DFT results

Compound & Symmetry & Case & Functional & Result \\
\hline
NaLi$_{2}$CoF$_{6}$ & R3 & - & PBEsol0 & computed HOMO-LUMO energy gap ΔE$_{HL}$ 4.620 eV; largest local magnetic moment (spin contribution) 3.303 Bohr magnetons \\
BaSrMnO$_{4}$ & I4mm & Fe-for-Mn substitution, on 1 of 4 sublattice sites & r²SCAN+rVV10 & computed HOMO-LUMO energy gap ΔE$_{HL}$ 0.178 eV \\
NaNpCO$_{5}$ & Pmn2$_{1}$ & neutral O vacancy defect (site 1 of 4), 32-atom supercell & r²SCAN0 & computed HOMO-LUMO energy gap ΔE$_{HL}$ 4.901 eV; M$_{tot}$ per cell 8 Bohr magnetons; largest local magnetic moment (spin contribution) 2.174 Bohr magnetons \\
ordered In$_{0.125}$Ga$_{0.875}$Sb & Pmm2 & - & DFT-PBEsol & computed HOMO-LUMO energy gap ΔE$_{HL}$ 0.000 eV \\
rutile stannic oxide & P4$_{2}$/mnm & Ni-for-Sn substitution, on 1 of 8 sublattice sites & DD-r²SCANH & computed HOMO-LUMO energy gap ΔE$_{HL}$ 2.275 eV \\
ordered Hf$_{0.8}$Zr$_{0.2}$S$_{0.4}$Se$_{1.6}$ & P3m1 & neutral Zr self-interstitial, 45-atom supercell & DFT-PBEsol & computed HOMO-LUMO energy gap ΔE$_{HL}$ 0.000 eV \\
CsHPtF$_{6}$ & C2 & neutral F vacancy defect (site 3 of 3), 36-atom supercell & HISS & computed HOMO-LUMO energy gap ΔE$_{HL}$ 3.510 eV; M$_{tot}$ per cell 1 Bohr magnetons; largest local magnetic moment (spin contribution) 0.633 Bohr magnetons \\
orthorhombic-II hafnia & - & Cu-for-Hf substitution, doped with 12.5% copper & CAM-B3LYP & computed HOMO-LUMO energy gap ΔE$_{HL}$ 4.366 eV; M$_{tot}$ per cell 1 Bohr magnetons; largest local magnetic moment (spin contribution) 0.512 Bohr magnetons \\